Calculated properties

With B2GP-PLYP-D3(BJ)//ωB97X-D3(BJ), we obtain for gaseous CoCp2 (name: bis(cyclopentadienyl)cobalt) (remark: a ground state's spin is unsure) an electronic energy of the quartet relative to the doublet of 0.55 eV.